Calculated properties

Calculations on an added Tl atom in organosilicate glass (SiCOH), methyl-to-silicon ratio 2:3 (charge state 0, averaged over the lowest-energy site in each cell) with r²SCAN (remark: the glass is a bond-switching model) yield a Bader charge on the Tl atom of 0.13 e and a total magnetic moment of 1 Bohr magnetons.

With r²SCAN, we obtain for substitutional Tl on the Si site at the (111) extrinsic stacking fault in cubic carborundum [F$\bar{4}$3m, cubic] (net charge -1 e) a net atomic charge of Tl from Bader analysis, site nearest the fault plane of 0.83 e, a d$_{NN}$(Tl), site closest to fault plane of 2.16 angstrom, a QTAIM charge of Tl at a site remote from the fault of 0.79 e and a shortest interatomic distance to Tl at a site far from the fault of 2.164 angstrom.